Formula; Symmetry; System; Functional; Remark; Hole eff. mass (directional harmonic avg.) [m_e]
C26H26I2N2S3; P-1; -; rVV10; doubtful; 4.202
C6H8B2Te4; P-1; -; r2SCAN+D3(BJ); -; 1.438
C7H9NO2S; P1; at 1 GPa; r2SCAN+D3(BJ); doubtful: the cell isn't fully relaxed; 2.747
In3GaAl2Sb5P; Cm; -; GGA-PBEsol; doubtful: the gap is so narrow that the bands may be inverted; 0.062